Compound; Symmetry; System; Method; Remark; Result
ZrBaO3; No. 221; cubic perovskite structure, in tension along [111], other stresses relaxed; r2SCAN meta-GGA; past the first instability in r2SCAN; "lowest phonon frequency (over a small supercell's wavevectors without the translations, negative if imaginary, at 7.5% tensile strain) -0.93 THz; lowest phonon frequency (over a small supercell's wavevectors without the translations, negative if imaginary, at 10% tensile strain) -2.36 THz; lowest phonon frequency (over a small supercell's wavevectors without the translations, negative if imaginary, at 17.5% tensile strain) -6.13 THz; lowest phonon frequency (over a small supercell's wavevectors without the translations, negative if imaginary, at 27.5% tensile strain) -10.29 THz; lowest phonon frequency (over a small supercell's wavevectors without the translations, negative if imaginary, at 42.5% tensile strain) -15.49 THz"
CoSi2; No. 225; fluorite-type structure, in shear on (111) along [1-10], other stresses relaxed; r2SCAN meta-GGA; past the first instability in r2SCAN; "lowest phonon frequency (over a small supercell's wavevectors without the translations, negative if imaginary, at 14% shear strain) -2.59 THz; lowest phonon frequency (over a small supercell's wavevectors without the translations, negative if imaginary, at 21% shear strain) -4.64 THz; lowest phonon frequency (over a small supercell's wavevectors without the translations, negative if imaginary, at 35% shear strain) -5.34 THz"
ZrN; No. 225; in tension along [210], other stresses relaxed; r2SCAN meta-GGA; -; lowest phonon frequency (over a small supercell's wavevectors without the translations, negative if imaginary, at 12.5% tensile strain) 1.64 THz
CoFe; Pm-3m; in tension along [111], other stresses relaxed; DFT (PBEsol); past the first instability in PBEsol; lowest phonon frequency (over a small supercell's wavevectors without the translations, negative if imaginary, at 20% tensile strain) -0.90 THz
Ru; No. 225; in shear on (001) along [100], other stresses relaxed; r2SCAN meta-GGA; -; lowest phonon frequency (over a small supercell's wavevectors without the translations, negative if imaginary, at 3.5% shear strain) 2.60 THz
AlTi; No. 123; L10 structure, in shear on (001) along [110], other stresses relaxed; r2SCAN meta-GGA; run without spin, though a magnetic state lies lower at the highest stress; "lowest phonon frequency (over a small supercell's wavevectors without the translations, negative if imaginary, at 14% shear strain) 1.82 THz; lowest phonon frequency (over a small supercell's wavevectors without the translations, negative if imaginary, at 17.5% shear strain) 0.84 THz"
RuSi; No. 221; under a constant hydrostatic pressure of 8 GPa, in tension along [111], other stresses relaxed, stress and strain counted from the hydrostatic state; r2SCAN meta-GGA; -; "lowest phonon frequency (over a small supercell's wavevectors without the translations, negative if imaginary, at 5% tensile strain) 3.35 THz; lowest phonon frequency (over a small supercell's wavevectors without the translations, negative if imaginary, at 7.5% tensile strain) 1.88 THz"
SnS2; P-3m1; 1T polytype, in tension along [0001], other stresses relaxed; r²SCAN+rVV10; -; lowest phonon frequency (over a small supercell's wavevectors without the translations, negative if imaginary, at 8.8% tensile strain) 0.41 THz
HfSi2; Cmcm; C49 structure, axes c < a < b, in shear on (100) along [001], other stresses relaxed; r2SCAN meta-GGA; past the first instability in r2SCAN; "lowest phonon frequency (over a small supercell's wavevectors without the translations, negative if imaginary, at 14% shear strain) -0.44 THz; lowest phonon frequency (over a small supercell's wavevectors without the translations, negative if imaginary, at 21% shear strain) -2.53 THz"
BN; P63/mmc; layered hexagonal structure, in tension along [10-10], other stresses relaxed; r²SCAN+rVV10; -; lowest phonon frequency (over a small supercell's wavevectors without the translations, negative if imaginary, at 15% tensile strain) 1.84 THz
CaO; Fm-3m; in shear on (110) along [1-10], other stresses relaxed; r2SCAN meta-GGA; past the first instability in r2SCAN; "lowest phonon frequency (over a small supercell's wavevectors without the translations, negative if imaginary, at 14% shear strain) -2.80 THz; lowest phonon frequency (over a small supercell's wavevectors without the translations, negative if imaginary, at 21% shear strain) -5.12 THz"
Al2Pt; No. 225; fluorite-type structure, under a constant hydrostatic pressure of 8 GPa, in shear on (001) along [110], other stresses relaxed, stress and strain counted from the hydrostatic state; r2SCAN meta-GGA; past the first instability in r2SCAN; "lowest phonon frequency (over a small supercell's wavevectors without the translations, negative if imaginary, at 10.5% shear strain) -1.10 THz; lowest phonon frequency (over a small supercell's wavevectors without the translations, negative if imaginary, at 14% shear strain) -1.77 THz; lowest phonon frequency (over a small supercell's wavevectors without the translations, negative if imaginary, at 21% shear strain) -2.46 THz; lowest phonon frequency (over a small supercell's wavevectors without the translations, negative if imaginary, at 30.5% shear strain) -2.85 THz"